Simulation summary

At the r²SCAN+rVV10//rev-vdW-DF2 level, the reaction Ru(cymene)(chd)* + O* → Ru(cyclo[C(CH(CH3)2)CHCHC(CH2)CHCH])(chd)* + OH* on Ru(0001) precovered with 7.5 O per nm² (1.59 nm² cell, chd: 1,3-cyclohexadiene, cymene: p-cymene) (remark: the same calculation in rev-vdW-DF2 missed its lab check on clean surfaces' barriers; it binds differently on the clean surface; the clean surface's cell may differ in width) shows an energy of the transition state less that on the clean surface, both relative to the gas of 1.53 eV.